Q: What does ωB97X-D3(BJ) give for the pre-reaction complex of the gas-phase reaction MoOF₄ + HOSiH₂OSiH₂OH → MoO(OSiH₂OSiH₂OH)F₃ + HF (singlet; path: proton relay through the neighboring OH; second reactant: a molecular model of a pair of neighbouring silanols; surface modeled: silica)?
A: The Mayer bond order of the H–F bond formed in the reaction is 0.03, the r(H–O) for the bond made in the reaction is 2.53 angstrom and the Mayer bond order of the H–O bond formed in the reaction is 0.03.